With HSE06 ΔSCF on r2SCAN geometries, we obtain for an In atom (with a share of the trapped electrons; neighbours O at 2.13, 2.22, 2.25 and 2.27 Å; nearest metal In at 3.02 Å; 1.81 Å from the defect) at an O vacancy (charge 0; the missing O was bonded to 3 In; nearest metals In at 1.8 Å, In at 1.9 Å, In at 2.2 Å, Zn at 3.4 Å and Zn at 3.5 Å) in amorphous indium-zinc oxide (5:1 In:Zn) (remark: not checked against measurements; a learned potential made the glass; it may ionize in a larger cell; includes a lasting rearrangement of the glass) an In 3d XPS binding energy shift vs. the mean over In atoms in the defect-free film of -0.46 eV. Calculations on an O atom (bonded to 1 In and 2 Ga at 1.84 to 2.05 Å) in a-InGaZnO (In:Ga:Zn = 2:1:2) (sample 6, generated by quenching, no defect introduced) with HSE06 on r2SCAN geometries (remark: such values missed their lab check; a learned potential made the glass; the sign means little, as η is near 1) yield a ¹⁷O NMR quadrupolar coupling parameter C_Q of 4.28 MHz. With HSE06 hybrid DFT, we obtain for Ru on Zr's site in monoclinic ZrO2 [P21/c] (charge -3, spin 1/2, about C1 symmetry, nucleus: O with 3 Zr at 2.07 to 2.16 Å, 2.99 Å from the atom with the most spin) (remark: this charge is never the stable one) a ¹⁷O isotropic hyperfine coupling constant of -17.9 MHz, an anisotropic ¹⁷O hyperfine coupling constant b (A∥ = a + 2b) of -3.24 MHz, a C_Q(¹⁷O) of -0.42 MHz, a η_Q of 0.25, a local spin population from Voronoi analysis of 0.027 electrons and a N_s↑ − N_s↓ in the atom's PAW sphere of 0.002 electrons. With LAK on r2SCAN geometries, we obtain for β-Ga2O3 (C2/m) with Lu on 4.17% of the Ga sites (1.6×10²¹ cm⁻³) (periodic array of neutral dopants, site beside 6 O, at the undoped r2SCAN lattice, site symmetry m, no spin-orbit coupling) (remark: not checked against measurements) a ratio of free-carrier concentration in the host bands to dopant concentration of 0.00.